We ran PET-MAD-S 1.6 (machine-learned potential) on a neutral Zr vacancy (next to 12 Zr) in MgZr3 in P4/mmm (36-atom cell, Mg-rich) and found that its formation energy is 2.30 eV.
We ran HSE06 on the neutral Te_Ge defect (site 2 of 4) in Ge₄SeSn₄Te₇ in P1 (32-atom supercell, elemental reference states) (remark: doubtful: it includes the strain energy of another functional's geometry) and found that its formation energy is 0.90 eV.
When the neutral Va_Sb defect (next to 4 Sc, 4 Y and 1 Zr) in Sb₂Sc₂YZr in I4mm (30-atom supercell, elemental reference states) is calculated with HSE06 (remark: doubtful: it includes the strain energy of another functional's geometry), the formation energy is 4.47 eV.
We ran SevenNet-l3i5 (machine-learned potential) on a neutral Mo vacancy in MoRu4Al3 in P4/mmm (32-atom cell, from the pure elements) and found that its formation energy is 3.00 eV.
We ran r2SCAN on the neutral Va_Ni defect (site 2 of 2) in Ni₃PdTi₈ in P4/mmm (48-atom supercell, elemental reference states) and found that its formation energy is 1.76 eV.
We ran MACE-MPA-0 (machine-learned potential) on the neutral Nᵢ defect in CMn₆N₂ in P3̄1m (27-atom supercell, elemental reference states) and found that its formation energy is 0.28 eV.
When the neutral Va_Sn defect (10-fold site) in Ni₂PtSn₄ in R3̄m (28-atom supercell, elemental reference states) is calculated with PBEsol, the formation energy is 1.64 eV.
We ran PET-OMat-S (machine-learned potential) on the neutral Va_Ca defect (13-fold site) in Ca₂CuLa in P4mm (32-atom supercell, elemental reference states) and found that its formation energy is 1.03 eV.
We ran LDA on the neutral Va_As defect (site 3 of 4) in As₄Ga₂In₃Sb in Cm (30-atom supercell, elemental reference states) (remark: doubtful: it includes the strain energy of another functional's geometry) and found that its formation energy is 2.78 eV.
When the neutral Sᵢ defect in Cd₅S₃Se₂ in C2 (30-atom supercell, elemental reference states) is calculated with r2SCAN+D3(BJ), the formation energy is 1.39 eV.
When the neutral Va_Hf defect (site 4 of 4) in Hf₄Se₇Te in P3m1 (36-atom supercell, elemental reference states) is calculated with r2SCAN (remark: doubtful: it includes the strain energy of another functional's geometry), the formation energy is 7.96 eV.
When the neutral Oᵢ defect in As₅Ga₈P₃ in R3m (48-atom supercell, elemental reference states) is calculated with PBEsol, the formation energy is -1.58 eV.
When the neutral Va_Sn defect in AgCuNiSn in P2₁/m (32-atom supercell, elemental reference states) is calculated with PBEsol (remark: doubtful), the formation energy is 1.25 eV.
When the neutral Va_Ga defect (5-fold site) in BaGa₂IrPt in P4/nmm (30-atom supercell, elemental reference states) is calculated with HSE06 (remark: doubtful: it includes the strain energy of another functional's geometry), the formation energy is 3.03 eV.
We ran HSE06 on the neutral Va_Ru defect (site 1 of 3) in CoMoRu₅W in Amm2 (32-atom supercell, elemental reference states) (remark: doubtful: it includes the strain energy of another functional's geometry) and found that its formation energy is 3.36 eV.
When a neutral Co vacancy (site 1 of 2) in MgCo6Zn6 in Immm (26-atom cell, from the pure elements) is calculated with PBEsol, the formation energy is 1.22 eV.
We ran mBEEF on a neutral Ge vacancy (site 2 of 2) in SnGe2Te3 in P3m1 (24-atom cell, from the pure elements) (remark: doubtful: it includes the strain energy of another functional's geometry) and found that its formation energy is 0.15 eV.
When the neutral Hf_Sb defect in CHf₂Sb in P6₃/mmc (32-atom supercell, elemental reference states) is calculated with MS0 (remark: doubtful: it includes the strain energy of another functional's geometry), the formation energy is 2.33 eV.
We ran SevenNet-l3i5 (machine-learned potential) on a neutral Si interstitial in Mg3Y3PtSi2 in P-62m (27-atom cell, from the pure elements) and found that its formation energy is 1.46 eV.
When a neutral Ga vacancy in BaAu2GaSi in P4/nmm (30-atom cell, from the pure elements) is calculated with PBEsol, the formation energy is 1.24 eV.
When the neutral Fᵢ defect in Au₂Cs₃KP₂ in Pm (32-atom supercell, elemental reference states) is calculated with SevenNet-l3i5 (machine-learned potential), the formation energy is -4.24 eV.
We ran HSE06 on the neutral Va_Y defect in MgYZn₄ in P6/mmm (36-atom supercell, elemental reference states) (remark: doubtful: it includes the strain energy of another functional's geometry) and found that its formation energy is 3.27 eV.
We ran HSE06 on the neutral Va_O defect (site 1 of 3) in O₅PdTe₂ in C2/c (32-atom supercell, elemental reference states) and found that its formation energy is 1.99 eV.
When the neutral Va_Se defect in a sheet of Nb₃Se₂ (45-site supercell, μ_Nb at the Nb-rich limit) is calculated with mBEEF (remark: doubtful: it includes the strain energy of another functional's geometry), the formation energy is 0.87 eV.